## AlH2P3O10 in P21/c
HSE06 results
theoretical minimum vertical gap between the valence and conduction bands: 8.00 eV
theoretical E_gap with SO coupling: 8.00 eV

## MgTaCo2 in Fm-3m
r2SCAN results
small-sphere absorption in water over the 400–700 nm range: 9.0 μm²/μm³
small-sphere absorption in water over the 700–1350 nm range: 4.2 μm²/μm³